First-principles data

Formula & Space group & Case & Theory & Result \\
\hline
TiCu5 & F-43m & +0.5% uniaxial strain along [110] & EAM (force field) & strain energy 0.141 meV/atom; tension-positive uniaxial stress 0.636 GPa \\
monoclinic Cu3AgZn & #15 & - & PET-OMat-S (machine-learned potential) & lowest optical-branch frequency at the BZ center (negative for an imaginary mode) 50.85 cm⁻¹ \\